crystal & system & method & remark & result \\
\hline
otherwise hydrogen-covered 4H-SiC(000$\bar{1}$) & reaction H2(g) + Cl* → H* + HCl(g) (exchange with a surface group; the two bonds swap partners) at a surface C atom, H on an adjacent C, 0.98 nm² surface cell & transition-state theory on rev-vdW-DF2//r2SCAN+rVV10 & not checked against measurements & log10 of the reaction rate per free site in s⁻¹ from the gas at 1 Torr and 1100 °C -3.5; log10 of the reaction rate per free site in s⁻¹ from the gas at 1 Torr and 1350 °C -2.1; log10 of the reaction rate per free site in s⁻¹ from the gas at 1 Torr and 1600 °C -0.9 \\
clean Si(001)-(2×1) under −3.0% biaxial strain & reaction GeH4(g) → GeH3* + H* (dissociative adsorption) at the two atoms of one dimer (bare Si and bare Si), in-plane supercell area 2.22 nm² & transition-state theory on r2SCAN+rVV10 & this method missed its lab check on barriers & log10 of the reaction rate per free site in s⁻¹ from the gas at 1 Torr and 400 °C 2.9; log10 of the reaction rate per free site in s⁻¹ from the gas at 1 Torr and 600 °C 3.0; log10 of the reaction rate per free site in s⁻¹ from the gas at 1 Torr and 800 °C 3.0; log10 of the reaction rate per free site in s⁻¹ from the gas at 1 Torr and 1000 °C 3.1; log10 k$_{ads}$→TS (k in s⁻¹) at 400 °C 9.3; log10 k$_{ads}$→TS (k in s⁻¹) at 600 °C 9.9 \\
β-Si$_{3}$N$_{4}$(0001) with a mixed termination of 6.0 NH$_{2}$ nm⁻² and 6.0 NH nm⁻² & etch step (*N)2(*NH)Si(SH) + H2O(g) → (*N)2Si(OH)(SH)···*NH2 (H2O adding across the Si-N back bond (to *NH)), A$_{cell}$ = 1.50 nm² & transition-state theory on r2SCAN+rVV10 & this method missed its lab check on barriers & log10 of the reaction rate per free site in s⁻¹ from the gas phase at 1 Torr and 25 °C -20.9; log10 of the reaction rate per free site in s⁻¹ from the gas phase at 1 Torr and 250 °C -11.2; log10 of the reaction rate per free site in s⁻¹ from the gas phase at 1 Torr and 600 °C -6.0; log10 of the elementary-step rate constant in s⁻¹ from the adsorbed state at T = 25 °C -17.2; log10 of the elementary-step rate constant in s⁻¹ from the adsorbed state at T = 250 °C -4.8; log10 of the elementary-step rate constant in s⁻¹ from the adsorbed state at T = 600 °C 1.8 \\
(110) face of germanium capped with hydrogen atoms & reaction SnCl2(g) + H* → SnHCl2* (insertion in a surface bond) at a surface Ge atom, in-plane supercell area 1.36 nm² & transition-state theory on HSE06-D3(BJ)//r2SCAN+rVV10 with a ωB97M-V cluster correction & not checked against measurements & log10 of the reaction rate per free site in s⁻¹ from the gas at 1 Torr and 300 °C -7.0; log10 of the reaction rate per free site in s⁻¹ from the gas at 1 Torr and 400 °C -5.7; log10 of the reaction rate per free site in s⁻¹ from the gas at 1 Torr and 500 °C -4.8; log10 k$_{ads}$→TS (k in s⁻¹) at 300 °C -1.0; log10 k$_{ads}$→TS (k in s⁻¹) at 400 °C 1.0; log10 k$_{ads}$→TS (k in s⁻¹) at 500 °C 2.5 \\
Si(001)-(2×1) with all other surface sites capped by H & reaction SiH3Cl(g) → SiH3* + Cl* (dissociative adsorption) at the two atoms of one dimer (bare Ge and bare Ge), in-plane supercell area 2.36 nm² & transition-state theory on r2SCAN+rVV10 & this method missed its lab check on barriers & log10 of the reaction rate per free site in s⁻¹ from the gas at 1 Torr and 400 °C 1.8; log10 of the reaction rate per free site in s⁻¹ from the gas at 1 Torr and 600 °C 1.9; log10 of the reaction rate per free site in s⁻¹ from the gas at 1 Torr and 800 °C 2.0; log10 of the reaction rate per free site in s⁻¹ from the gas at 1 Torr and 1000 °C 2.1; log10 k$_{ads}$→TS (k in s⁻¹) at 400 °C 9.2; log10 k$_{ads}$→TS (k in s⁻¹) at 600 °C 9.8 \\
hydroxylated α-cristobalite SiO$_{2}$(101) with 4.9 single silanols per nm² & etch step (*O)2SiF2 + CF2(g) → (*O)SiF2-CF2-*O (CF2 inserting into the Si-O back bond; once the site has reacted with 1 HF), 1.63 nm² slab cell & transition-state theory on ωB97M-V//r2SCAN+rVV10 with a CCSD(T) cluster correction & r2SCAN+rVV10 missed its lab check on barriers & log10 of the reaction rate per free site (s⁻¹) from the gas at 1 Torr and 25 °C -10.2; log10 of the reaction rate per free site (s⁻¹) from the gas at 1 Torr and 250 °C -5.5; log10 of the reaction rate per free site (s⁻¹) from the gas at 1 Torr and 600 °C -2.8; log10 k$_{ads}$→TS (s⁻¹) at 25 °C, adsorbed state as reactant -4.4; log10 k$_{ads}$→TS (s⁻¹) at 250 °C, adsorbed state as reactant 2.2; log10 k$_{ads}$→TS (s⁻¹) at 600 °C, adsorbed state as reactant 5.7 \\
clean (001) surface of GaAs in the β2(2×4) structure & reaction GaCl3(g) → GaCl2* + Cl* (dissociative adsorption; GaCl2 goes to the Ga atom and Cl to the As atom) at a threefold atom at the trench's edge and the dimer atom that it bears (bare Ga and bare As), in-plane supercell area 2.55 nm² & transition-state theory on RPBE//r2SCAN+rVV10 & r2SCAN+rVV10 missed its lab check on barriers; one fragment hasn't reached its own site & log10 of the reaction rate per free site in s⁻¹ from the gas at 1 Torr and 400 °C -6.7; log10 of the reaction rate per free site in s⁻¹ from the gas at 1 Torr and 550 °C -5.1; log10 of the reaction rate per free site in s⁻¹ from the gas at 1 Torr and 700 °C -4.0; log10 k$_{ads}$→TS (k in s⁻¹) at 400 °C 0.3; log10 k$_{ads}$→TS (k in s⁻¹) at 550 °C 2.6; log10 k$_{ads}$→TS (k in s⁻¹) at 700 °C 4.3 \\
fluorinated anatase TiO$_{2}$(101) (10.3 F nm⁻²) & ligand transfer F* + SiCl4 → Cl* + SiFCl3, which hands Cl to a top Ti atom (originally bonded to 4 O and 2 F), 1.16 nm² slab cell & transition-state theory on HSE06-D3(BJ)//r2SCAN+rVV10 & r2SCAN+rVV10 missed its lab check on barriers & log10 of the reaction rate per free site (s⁻¹) from the gas at 1 Torr and 150 °C -12.0; log10 of the reaction rate per free site (s⁻¹) from the gas at 1 Torr and 250 °C -9.6; log10 of the reaction rate per free site (s⁻¹) from the gas at 1 Torr and 350 °C -7.9; log10 k$_{ads}$→TS (s⁻¹) at 150 °C, adsorbed state as reactant -6.1; log10 k$_{ads}$→TS (s⁻¹) at 250 °C, adsorbed state as reactant -2.8; log10 k$_{ads}$→TS (s⁻¹) at 350 °C, adsorbed state as reactant -0.5 \\